Calculated properties

hexagonal YInO₃ in P6₃cm, No. 185, Hf at the Y position (Hf_Y) (site 2 of 2), 1-in-6 replacement by DFT-r2SCAN (remark: doubtful) -> substitutional energy 1.02 eV
InAl2As3 in Pmn21 by DFT (LDA) -> m_h* (harmonic average over directions) 0.340 m₀
TaV₂Co₅ in I4/mmm, No. 139, (1 0 0) facet, 9.0 Å thick by DFT-PBEsol -> average nearest-neighbour interatomic distance 2.388 Å, vertical distance between the film's topmost and bottommost nuclei 7.258 Å, shortest interatomic distance 2.301 Å
FeRhNi6 in P4/mmm, Ru substituting for Fe, 1 in 4 by vdW-DF2 (remark: doubtful: it includes the strain energy of another functional's geometry) -> substitutional energy 0.84 eV